Formula; Space group; System; Theory; Remark; Result
β-gallia; -; Ga-site Tc, charge +2, spin 1, on the Ga site with 6 O at a mean 2.00 Å, about C1 symmetry, nucleus: Ga with 4 O at 1.81 to 1.91 Å, 3.41 Å from the atom with the most spin; HSE06; -; "quadrupole coupling eQVzz/h of ⁶⁹Ga 31.8 MHz; field-gradient asymmetry η 0.82; net spin on the atom (in its Voronoi cell) 0.005 electrons; net s spin on the atom (in its PAW sphere) 0.001 electrons; net p spin on the atom (in its PAW sphere) 0.004 electrons; net d spin on the atom (in its PAW sphere) 0.001 electrons"
gallium(III) nitride; -; N-site S next to a missing Ga atom, charge 0, spin 1, about C1 symmetry, nucleus: Ga with 4 N at 1.93 to 1.95 Å, 1.93 Å from the atom with the most spin; HSE06; -; "quadrupole coupling eQVzz/h of ⁶⁹Ga 9.66 MHz; field-gradient asymmetry η 0.59; net spin on the atom (in its Voronoi cell) -0.005 electrons; net s spin on the atom (in its PAW sphere) -0.006 electrons; net p spin on the atom (in its PAW sphere) -0.011 electrons; net d spin on the atom (in its PAW sphere) 0.009 electrons"
InGaZnO4; P2/m; Li on Zn's site next to W on In's site, Ga and Zn ordered in rows, charge 0, spin 1, on the In site with 6 O at a mean 2.19 Å, about C1 symmetry, nucleus: Ga with 5 O at 1.84 to 2.17 Å, 3.59 Å from the atom with the most spin; r2SCAN on HSE06 geometries; sensitive to the k-mesh; "quadrupole coupling eQVzz/h of ⁶⁹Ga 18.5 MHz; net spin on the atom (in its Voronoi cell) 0.002 electrons"